Q: What does hybrid DFT (HSE06) give for a Sb monovacancy in cubic GaSb (total magnetic moment 1 μB for q = 0 and 0 μB for q = -1) (remark: one charge is never the lowest (negative U); the same atoms are lower as another defect; from an extrapolated curve; such values missed their lab check)?
A: The relaxation energy (charge 0, from the geometry of charge -1) is 0.37 eV.

Q: What does rev-vdW-DF2 give for SiH<sub>3</sub>SiH<sub>2</sub>SiH<sub>2</sub> adsorbed on the CH<sub>2</sub>CHCH<sub>2</sub>-precovered Si-terminated NiSi<sub>2</sub>(111) surface (5.2 CH<sub>2</sub>CHCH<sub>2</sub>/nm²) (1.15 nm² surface supercell) (remark: this method missed its lab check on clean surfaces; the surface itself rearranges; an adsorbed state may be short-lived; the layer has a lower arrangement that the search missed; the search may have missed a lower arrangement of the layer)?
A: The change in adsorption energy from the clean surface (positive if weaker) is 0.90 eV.

Task: estimate the CCSD(T)//ωB97X-D3(BJ) result for the gas-phase dissociative ionization e⁻ + AlMe2(OPh) → AlMe(OPh) + CH3⁺ + 2 e⁻ (remark: not checked against measurements).
Answer: thermochemical threshold energy at 0 K 13.37 eV

Q: What does DFT (r2SCAN) give for an O atom (bonded to 1 In, 1 Ga and 2 Zn; 3.83 Å from the defect) at an O vacancy (charge 0; the missing O was bonded to 2 Ga and 2 Zn; nearest metals Ga at 1.5 Å, Ga at 1.6 Å, Zn at 2.5 Å, Zn at 2.8 Å and Zn at 3.3 Å) in amorphous InGaZnO_x (In/Ga/Zn molar ratio 1/1/4) (remark: not checked against measurements; a learned potential made the glass; includes a lasting rearrangement of the glass; with the core hole its sign may differ)?
A: The initial-state O 1s binding-energy shift (relative to its element's mean in the defect-free film) is 0.26 eV and the initial-state O 1s binding-energy shift (relative to the same atom without the defect) is -0.17 eV.

Task: estimate the rev-vdW-DF2 result for cyclo[CH2CH2CH2CH2CH2CH2CH2CH] adsorbed on Pt(111) (remark: this method missed its lab check).
Answer: formation energy (against CH4(g) and H2(g)) 5.02 eV

Q: What does r²SCAN-D4/SMD//B3LYP-D4 give for the aqueous cleavage of the Si-C bond of SiF3-C2H5 (a cluster model of a low-k film, as made or after a plasma) by HF2⁻ (3 further explicit waters, etchant at 1 mol/L, associative path) (remark: this method missed its lab check; the change with temperature is unreliable)?
A: The log10 of the Eyring rate per bond in s⁻¹ (80 °C, 1 mol/L of etchant) is -2.9.

Q: What does HSE06-D3(BJ)//r²SCAN+rVV10 give for the reaction Cl* + H* → HCl(g) (recombinative desorption) at two top atoms that face each other across a trough (Ga-Cl and P-H) on GaP(110), otherwise clean (1.25 nm² surface cell) (remark: r2SCAN+rVV10 missed its lab check on barriers; the saddle may be that of another motion)?
A: The activation barrier is 1.03 eV, the reverse barrier (from the adsorbed products) is 0.01 eV and the overall barrier (largest rise from any state to a later one, desorption included) is 1.41 eV.

Task: estimate the HSE06 on r²SCAN geometries result for a Ga atom (bonded to 4 O; to 5 O without the defect; 2.28 Å from the defect) at an O vacancy (charge 0; the missing O was bonded to 3 Ga; nearest metals Ga at 1.4 Å, Ga at 1.5 Å, Ga at 2.3 Å, Ga at 3.3 Å and Ga at 3.3 Å) in am-Ga<sub>2</sub>O<sub>3</sub> (remark: such values missed their lab check; a learned potential made the glass).
Answer: quadrupole coupling C_Q of ⁷¹Ga -30.3 MHz

Task: estimate the ωB97M-V/SMD//B3LYP-D4 result for the aqueous oxidation of the Si-Ge bond of Si(OH)-Ge at a corner of a ten-atom cage cut from silicon and capped with H, as on a (111) face, with Si elsewhere (a cluster model of SiGe) by H2O2 (stepwise oxidation mechanism, 3 additional explicit waters, etchant concentration 1 mol/L) (remark: this method missed its lab check; ωB97M-V's barriers for Ge and SiGe are far above those from measured etch rates).
Answer: Gibbs energy barrier at 25 °C (largest rise from the reactants or any minimum reached first) 92.4 kJ/mol, log10 of the Eyring rate per bond in s⁻¹ (25 °C, 1 mol/L of etchant) -3.4 and log10 of the second-order Eyring rate constant per bond in L mol⁻¹ s⁻¹ (25 °C, dilute limit) -3.4

Q: What does harmonic transition-state theory on optB88-vdW//rev-vdW-DF2 give for the dissociation of adsorbed HCN into adsorbed CH and N on the Al/Ru-terminated RuAl(110) surface (remark: the same calculation in rev-vdW-DF2 missed its lab check on barriers)?
A: The log10 of the forward rate constant in s⁻¹ (200 °C) is -1.2, the log10 of the forward rate constant in s⁻¹ (300 °C) is 1.3, the log10 of the forward rate constant in s⁻¹ (400 °C) is 3.1, the log10 of the backward rate constant in s⁻¹ (300 °C, per site at unit coverages) is -2.5 and the log10 of the reaction probability per collision from the gas (300 °C) is 0.0.

Task: estimate the HSE06 ΔSCF on r²SCAN+rVV10 geometries result for a C atom (in C4H12N2Sn; bonded to 3 H and N; one of 4 alike) of the adsorbed product of the step O-H* + O-Sn(NMe2)3* → (O)2Sn(NMe2)2* + HNMe2 (earlier: Sn(NMe2)4 binds at O-H and loses NMe2 as HNMe2) on hydroxylated SnO<sub>2</sub>(110) surface of rutile carrying 4.7 terminal plus 4.7 bridging OH per nm² (surface coverage 0.78 nm⁻²) (remark: its lab check passed, but had no case like this; the product may have lower forms).
Answer: core-level C 1s binding energy (from the vacuum level of the adsorbate-free surface, calibrated to one measured line) 291.29 eV

Task: estimate the DFT (r2SCAN) result for an O atom (bonded to 2 In and 1 Ga at 1.88 to 2.15 Å) in a-In-Ga-O (cation ratio In:Ga = 2:1) (quenched structure 5, no defects) (remark: such values missed their lab check; a learned potential made the glass).
Answer: quadrupole coupling C_Q of ¹⁷O 4.21 MHz and field-gradient asymmetry η 0.48

Task: estimate the r²SCAN+rVV10 result for (0001)-oriented wurtzite Al<sub>0.67</sub>Sc<sub>0.33</sub>N between shorted (110)-oriented molybdenum electrodes (8 cation planes thick, ordered alloy with zigzag chains of the rarer cation, bcc Mo strained to fit the film, abrupt single-domain model, with 1/3 N removed and 1/3 O added for each outermost cation at its top interface, polarized toward the top interface, planes counted from the interface that the polarization points away from) (remark: not checked against measurements).
Answer: density of states at the Fermi level in cation plane 1 0.040 per eV per cation, density of states at the Fermi level in cation plane 2 0.0050 per eV per cation, density of states at the Fermi level in cation plane 3 0.00066 per eV per cation, density of states at the Fermi level in cation plane 4 0.00010 per eV per cation, density of states at the Fermi level in cation plane 5 0.00017 per eV per cation and density of states at the Fermi level in cation plane 6 0.0011 per eV per cation

Task: estimate the DFT (r2SCAN) result for a near-interface C dangling bond with three Si neighbours in SiO<sub>2</sub> on the polar 4H-SiC surfaces (0.8 Å into the 4H-SiC from interface 2, the C face, (000-1), of 4H-SiC against SiO2, total charge -1, reaction: C-H → bare C + H in a nearby bond) (remark: one path at one site in one model; the bonds that change differ from those named; only H's modes are counted; the same calculation in HSE06 missed its lab check).
Answer: zero-point correction to the forward barrier (with hydrogen) -0.141 eV, zero-point correction to the forward barrier (with deuterium) -0.100 eV, zero-point correction to the reverse barrier (with hydrogen) -0.157 eV, zero-point correction to the reverse barrier (with deuterium) -0.111 eV, zero-point correction to the reaction energy (with hydrogen) 0.015 eV and zero-point correction to the reaction energy (with deuterium) 0.011 eV

Q: What does r²SCAN ΔSCF give for an Y–F defect pair (Y<sub>La</sub>–F<sub>O</sub>) in hexagonal La<sub>2</sub>O<sub>3</sub> (space group No. 164) (charge +1, on the O site with 6 La at 2.73 Å, atom: Y with 6 O at 2.20 to 2.58 Å and 1 F at 2.86 Å, part of the defect) (remark: such values missed their lab check, which had only other elements)?
A: The core-level Y 3d binding-energy shift (relative to Y on La's site at charge 0) is 0.10 eV, the initial-state part of the Y 3d shift (relative to Y on La's site at charge 0) is 0.07 eV and the final-state (screening) part of the Y 3d shift (relative to Y on La's site at charge 0) is 0.03 eV.

Task: estimate the DFT (r2SCAN) result for an In atom (bonded to 5 O and 1 H; to 6 O without the defect; 1.96 Å from the defect) at an O vacancy holding one H (charge +1; as H on metal; the missing O was bonded to 3 In; nearest metals In at 1.9 Å, In at 2.3 Å, In at 2.6 Å, Zn at 3.3 Å and Zn at 3.3 Å) in a-In-Zn-O (cation ratio In:Zn = 1:1) (remark: not checked against measurements; a learned potential made the glass; includes a lasting rearrangement of the glass; without the cell's charged background, about 0.2 eV higher per unit of positive charge; with the core hole its sign may differ).
Answer: initial-state In 1s binding-energy shift (relative to its element's mean in the defect-free film) 0.07 eV and initial-state In 1s binding-energy shift (relative to the same atom without the defect) 0.24 eV

Task: estimate the binary-encounter-Bethe (BEB) theory on G0W0 levels//ωB97X-D3(BJ) result for gaseous In(O)H (name: hydridooxoindium) (remark: this method missed its lab check).
Answer: peak total electron-impact ionization cross section 7.02 Å²

Q: What does r²SCAN ΔSCF on r²SCAN+rVV10 geometries give for a surface Ir atom (bonded to 9 Ir, and to C of the adsorbate; 0.1 Å above the adsorbate-free surface's top heavy atom; one of 3 alike) beside intact adsorbed HfCp(NMe2)3 on clean Ir(111) (surface coverage 0.98 nm⁻²) (remark: its lab check passed, but had no case like this; partly dissociated, with a bond stretched by over 18%)?
A: The core-level Ir 4f7/2 binding energy (from the Fermi level, calibrated to one measured line) is 60.47 eV, the core-level Ir 4f7/2 binding-energy shift (relative to the substrate's own line) is -0.34 eV, the initial-state part of the Ir 4f7/2 shift (relative to the substrate's own line) is -0.44 eV and the final-state (screening) part of the Ir 4f7/2 shift (relative to the substrate's own line) is 0.10 eV.

Q: What does PBEsol on rescaled r²SCAN geometries give for the V_Mo–N complex in orthorhombic CMo<sub>2</sub> (space group No. 60) (N coordinated to 5 Mo, host C displaced off-site, vacancy formation energy included, N from NH<sub>3</sub> releasing H<sub>2</sub>, removed Mo referenced to elemental Mo) (remark: not checked against measurements)?
A: The solution energy (without zero-point energy) is 3.46 eV and the solution energy (with zero-point energy from r2SCAN) is 3.05 eV.

Task: estimate the HSE06 at r²SCAN's lattice result for a S–Be defect pair (S<sub>As</sub>–Be<sub>Ga</sub>) in CuAu-I ordered In<sub>0.5</sub>Ga<sub>0.5</sub>As (space group No. 115) (In and Ga in alternate (001) planes (the real alloy is mostly random), charge 0, Cs symmetry, local vibrational mode: the highest of 3).
Answer: harmonic wavenumber (64-site cell, one k-point) 455 cm-1

Q: What does harmonic transition-state theory on RPBE//rev-vdW-DF2 give for the reaction Rh(EtCp)(chd)* → Rh(chd)* + (EtCp)* on Rh(211) precovered with 7.3 CO per nm² (1.78 nm² cell, chd: 1,3-cyclohexadiene) (remark: the barrier may be far too high, as the path may not begin at the reactant's lowest pose; a lower path may have been missed; may be too fast, as any rise to the separated fragments isn't counted)?
A: The log10 of the reaction probability per collision from the gas (300 °C, if the layer doesn't block it) is -37.9.

Q: What does PBEsol ΔSCF on r²SCAN+rVV10 geometries give for a surface Co atom (bonded to H and 9 Co; level with the adsorbate-free surface's top heavy atom; one of 4 alike) beside reacted H2Se (split into Se (on Co) and 2 × H (on Co)) on clean Co(0001) (surface coverage 1.19 nm⁻²) (remark: its lab check passed, but had no case like this; other products may be lower; about the mean of a spin-split line)?
A: The core-level Co 2p3/2 binding-energy shift (relative to the substrate's own line) is -0.15 eV.

Q: What does LAK ΔSCF on r²SCAN geometries give for an O atom (neighbours Ga at 1.87 Å (which has 4 O), Zn at 2.04 Å (4 O), In at 2.14 Å (5 O), In at 2.38 Å (6 O)) in amorphous InGaZnO_x (In/Ga/Zn molar ratio 2/1/2) (quenched structure 5, no defects) (remark: not checked against measurements; a learned potential made the glass)?
A: The core-level O 1s binding-energy shift (relative to its element's mean in the defect-free film) is 0.76 eV.

Task: estimate the DFT (r2SCAN) result for an O atom (bonded to 1 In and 3 Zn; 3.90 Å from the defect) at an O vacancy (charge +2; the missing O was bonded to 2 In and 1 Zn; nearest metals In at 2.4 Å, Zn at 2.6 Å, In at 2.8 Å, In at 3.0 Å and In at 3.1 Å) in amorphous In-Zn oxide (In:Zn = 2:1) (remark: not checked against measurements; a learned potential made the glass; without the cell's charged background, about 0.2 eV higher per unit of positive charge; with the core hole its sign may differ).
Answer: initial-state O 1s binding-energy shift (relative to its element's mean in the defect-free film) 0.11 eV and initial-state O 1s binding-energy shift (relative to the same atom without the defect) -0.09 eV